First-principles data

Compound; Symmetry; System; Functional; Remark; Shortest Th–neighbor distance in the first coordination shell [Å]
ThCu2Sn2; P4/nmm; (001) in-plane biaxial strain of +2%, no out-of-plane cell relaxation; DFT-r2SCAN; doubtful; 3.372